Task: estimate the DFT-PBEsol result for the band of the N-H stretch of weakly hydrogen-bonded NH bonded to two Si (2 modes per cell) at the reacting site before the step N-H* + SiHCl3 → N-SiHCl2* + HCl on NH$_{2}$/NH-terminated β-Si$_{3}$N$_{4}$(0001) (6.0 NH$_{2}$ nm⁻², 6.0 NH nm⁻²) (1.5 nm² cell) (remark: not checked against measurements).
Answer: infrared band strength per cell for out-of-plane polarisation 37 km/mol

Task: estimate the PBEsol on r²SCAN+rVV10 geometries result for a free-standing (10-10) film of 6 cation layers cut from wurtzite (P63mc) ZnO (2×1 cell, bare, doped with 1 Mg for Zn per 34 Å² cell, dopants in the second cation layer) (remark: not checked against measurements).
Answer: solution energy (taking up rock-salt MgO and giving off wurtzite ZnO) 0.201 eV per Mg and change in vacuum-level discontinuity on dopant incorporation (surface near the dopants minus remote surface) 0.02 eV